DFT results

[DFT-r2SCAN] ordered Sr0.5Ca0.5Ge in Pmc21: D(EF) = 0.32 per eV per atom
[r²SCAN+rVV10] C6H14Cl2Na2O9S2 in C2/c: dNN(H–O) = 0.97 angstrom, dNN(H–C) = 1.09 angstrom, dNN(O–S) = 1.46 angstrom, dNN(C–Cl) = 1.80 angstrom, dNN(Na–O) = 2.27 angstrom